Within GLLB-SC, Cs₂HgCl₄ (P2₁) (+0.8% biaxial strain in the (010) plane) is found to have an electron effective mass of 0.95 m_e.

LaLuAl2O6 (R3) (+1% biaxial strain in the (0001) plane, other dimensions held) was studied in PBE (remark: doubtful), where its electron effective mass equals 7.62 m_e.

CuCrO₂ (C2/m) (+1% biaxial strain in the (001) plane, other dimensions held) was studied in PBEsol, where its electron effective mass equals 0.86 m_e.

MgCdZnS₃ (P3m1) was studied in WC, where its electron effective mass equals 0.18 m_e.

inverse spinel MgGa₂O₄ (Imma) (+2.25% uniaxial strain along [001]) was studied in PBEsol (remark: doubtful: the differences between the cells may be largely numerical noise or rounding), where its electron effective mass equals 0.25 m_e.

Within LDA, Au₄NBr (P-43m) is found to have an electron effective mass of 0.48 m_e.

Within PBE+D3(BJ), cubic SrF₂ (Fm-3m) is found to have an electron effective mass of 0.52 m_e.

LaSO (Cmce) (-0.75% uniaxial strain along [100]) was studied in r²SCAN, where its electron effective mass equals 0.67 m_e.

Within PBE, Ag₂LiScBr₆ (Fm-3m) (at 6 GPa) is found to have an electron effective mass of 0.23 m_e.

YAlPAs (R3m) was studied in SCAN, where its electron effective mass equals 0.62 m_e.

cubic BaZrO₃ was studied in PBEsol, where its electron effective mass equals 0.48 m_e.

KGe₂Br₅ (I4/mcm) was studied in SCAN (remark: doubtful), where its electron effective mass equals 0.37 m_e.

Within r²SCAN, Rb₅AgTe₃ (P-62m) (at 4 GPa) is found to have an electron effective mass of 0.27 m_e.

Within PBEsol, H₂CdSnO₄ (Pm) is found to have an electron effective mass of 0.24 m_e.

Cd₃Te₃O₁₀ (P2₁) was studied in PBE, where its electron effective mass equals 1.34 m_e.

Cd₃Ga₂SnO₈ (Cm) (-1% biaxial strain in the (100) plane) was studied in PBE, where its electron effective mass equals 0.13 m_e.

Ge₂ZrHfO₆ (P4/mmm) was studied in PBE (remark: doubtful), where its electron effective mass equals 0.29 m_e.

Within GLLB-SC, In₂GaAlP₄ (P-4m2) (-1% biaxial strain in the (001) plane) is found to have an electron effective mass of 0.16 m_e.

Within GLLB-SC, SnZnS₂ (R3m) is found to have an electron effective mass of 0.48 m_e.

Within rVV10, WMo₃Se₂Te₆ (P3m1) (-1.2% biaxial strain in the (0001) plane) is found to have an electron effective mass of 0.75 m_e.

Within PBEsol, GaKO₂ (P6₃/mmc) is found to have an electron effective mass of 0.33 m_e.

HfWO₅ (Pmn2₁) (+2% biaxial strain in the (010) plane) was studied in PBE, where its electron effective mass equals 0.66 m_e.

Within PBE, InGaN₂ (P3m1) (+2.4% biaxial strain in the (0001) plane) (remark: doubtful: the gap is so narrow that the bands may be inverted) is found to have an electron effective mass of 0.05 m_e.

HfSiO₄ (P-42₁m) was studied in LDA, where its electron effective mass equals 1.30 m_e.